| Crystal | Space group | Theory | Shear modulus of elasticity [GPa] | Modulus of elasticity [GPa] |
|---|---|---|---|---|
| Li5IrZn2 | Pbam | DFT (r2SCAN) | 16 | 43 |